Simulation summary

formula; space group; case; method; remark; result
Y3AlO; No. 221; -; r2SCAN; -; compression modulus 89 GPa
Er4SiTe3; No. 65; -; r2SCAN; -; "ratio of the second-largest to the largest principal plasma energy 0.87; total solar absorptance of a smooth, flat surface 61 %; visible light transmission (VLT) at 10 nm film thickness 47 %; localized surface plasmon resonance quality factor −ε_1/ε_2 at 300 nm 0.00; R at 300 nm 32 %; variation of reflectance R with polarisation at 300 nm 2 points"
TlPb3Se4; No. 221; -; r2SCAN+rVV10; -; total magnetic moment per atom 0.00 μ_B/atom
SrCaCoN2; C2/m; -; r2SCAN; -; "calculated density 4.32 g/cm3; decomposition energy ΔE_d (compound minus competing phases) 69 meV/atom; cohesive energy per atom 4.32 eV/atom"
SbTe; Fm-3m; -; r2SCAN+rVV10; -; total magnetic moment per atom 0.00 μ_B/atom
K4ThO4; P-1; -; r2SCAN, harmonic; -; "lowest zone-center optical phonon frequency from r2SCAN (imaginary modes shown as negative) 43 1/cm; ω_max(Γ) (r2SCAN, no LO-TO splitting) 624 1/cm; min. cell-doubling phonon freq. (r2SCAN, imaginary as negative) 13 1/cm; r2SCAN imaginary soft-mode frequency (most negative value, 0 if none) 0 1/cm; phonon cutoff frequency from r2SCAN 627 1/cm; average phonon frequency ⟨ω⟩ calculated with r2SCAN 198 1/cm"
Pa2Pd2Sn; No. 65; -; r2SCAN; -; mean atomic volume 21.8 Å³ per atom
AuGaTeS; No. 9; -; derived from AMSET without the carriers' screening of phonons (r2SCAN's bands fitted to HSE06's, with spin-orbit coupling), and from the phonons' Boltzmann equation (r2SCAN+rVV10); -; peak n-type ZT at 600 K with the lattice thermal conductivity scaled from 300 K 1.56
Pd8CuGe2; No. 71; -; r2SCAN; -; electrical resistivity due to phonon scattering at room temperature in the direction of highest conductivity (r²SCAN plus any spin-orbit coupling correction) 10.71 micro-ohm cm
MgTiIn2; No. 123; -; r2SCAN+rVV10; -; "calculated density 6.25 g/cm3; decomposition energy ΔE_d (compound minus competing phases) -5 meV/atom; cohesive energy per atom 3.23 eV/atom; electronic density of states at the Fermi level N(E_F) 0.23 per eV per atom"
AgZnGaTe3; No. 8; -; r2SCAN with independent particles and HSE06's gap, at long wavelengths; -; "static birefringence Δn (IPA) 0.051; n(0) (IPA) 2.93"
Ag3PSe4; No. 31; -; r2SCAN, of the electrons alone, at long wavelengths; -; "n_max − n_min 0.054; refractive index 2.863"
CsCdP; No. 194; -; HSE06; -; formation energy per atom -0.38 eV/atom
Cu3PSe2S2; No. 31; -; r2SCAN; -; largest principal value of the r2SCAN BTE lattice thermal conductivity tensor at room temperature 3.01 W m-1 K-1
ZnSnSb2; No. 122; -; r2SCAN; -; high-frequency dielectric constant ε_∞ (r2SCAN) 18.05
Mg4ZnO5; No. 12; -; r2SCAN; -; formation energy per atom -2.69 eV/atom
Ag2MgSiTe4; No. 82; -; r2SCANh; -; theoretical bandgap 1.88 eV
TbScGe; I4/mmm; -; r2SCAN; -; formation energy per atom -0.85 eV/atom
Mg4CdSe5; R3m; -; r2SCAN+rVV10; -; "calculated density 3.79 g/cm3; decomposition energy ΔE_d (compound minus competing phases) 21 meV/atom; cohesive energy per atom 3.51 eV/atom"
Ba3Sr4O7; R-3m; -; HSE06; -; total magnetic moment per atom 0.00 μ_B/atom
CrV2Te4; No. 8; -; r2SCAN+rVV10; -; "ratio of the second-largest to the largest principal plasma energy 0.72; total solar absorptance of a smooth, flat surface 63 %; visible light transmission (VLT) at 10 nm film thickness 42 %; localized surface plasmon resonance quality factor −ε_1/ε_2 at 633 nm 0.00; R at 633 nm 34 %; variation of reflectance R with polarisation at 633 nm 4 points"
(001) Sr14Nb6O29 surface; No. 1; -; r2SCAN; may be polar; γ_surf 0.81 J m-2
Mg3CdS4; Pmn21; -; HSE06; -; total magnetic moment per atom 0.00 μ_B/atom
TiTa2Mo; No. 71; -; r2SCAN; -; "calculated density 12.26 g/cm3; decomposition energy ΔE_d (compound minus competing phases) 52 meV/atom; cohesive energy per atom 6.62 eV/atom; electronic density of states at the Fermi level N(E_F) 1.01 per eV per atom"
CuHg2AlTe4; No. 82; temperature: 300, mass of: Hg, mass: 112.4; Boltzmann equation in r2SCAN+rVV10, with Hg's mass set to 112.4; -; "κ_l,avg (300 K, BTE, r2SCAN, mass of one element modified) 1.56 W m-1 K-1; largest eigenvalue of κ_lat (r2SCAN, phonon BTE, T = 300 K, one element's mass altered) 1.58 W m-1 K-1; smallest principal component of the lattice thermal conductivity tensor at room temperature from the Boltzmann transport equation with r²SCAN and a modified mass for one element 1.55 W m-1 K-1; ratio of κ_ph along the most conductive direction to that along the least conductive at room temperature with one element assigned a different mass (Boltzmann transport, r²SCAN meta-GGA) 1.02; κ_lat (avg., isotopically pure, 300 K, r2SCAN-BTE, mass of one element modified) 1.57 W m-1 K-1; mean relative phonon linewidth at room temperature (BTE, r2SCAN, one element's mass changed) 3.70 %"
β-NaFeO2-type ZnGeN2; -; -; phonons at Γ and the response to a field (r2SCAN+rVV10); -; "static dielectric constant used in AMSET 9.9; effective polar phonon frequency in energy units 83 meV"
Sc5AsSe5; No. 12; -; r2SCAN; -; ρ(300 K) 28.3 micro-ohm cm
(01-18) γ-InSe surface; -; -; r2SCAN+rVV10; may be polar; γ_surf 0.54 J m-2
Ba2NdAlO5; No. 4; -; r2SCAN+rVV10; -; "calculated density 5.89 g/cm3; decomposition energy ΔE_d (compound minus competing phases) 13 meV/atom"
Y2CuAu; No. 11; -; r2SCAN; -; compression modulus 78 GPa
SnVO4; No. 65; -; Boltzmann equation in the hybrid HSE06; without scattering by spins; "HSE06 Boltzmann-transport lattice thermal conductivity anisotropy (highest/lowest direction) at room temperature 1.86; smallest principal value of the HSE06 BTE lattice thermal conductivity tensor at room temperature 12.94 W m-1 K-1; average lattice thermal conductivity at room temperature (HSE06) 18.46 W m-1 K-1"
CN; No. 58; -; HSE06; -; total magnetic moment per atom 0.00 μ_B/atom